| crystal | system | functional | remark | reactive adsorption energy from the gas (negative if exothermic) [eV] |
|---|---|---|---|---|
| ClF3 adsorbed on bare anatase TiO2(101) | coverage 0.86 per nm², reacted: split into F2Cl (on O) and F (on Ti), 1 Cl-F bond opened | r²SCAN+rVV10 | not checked against measurements; other products may be lower | -1.39 |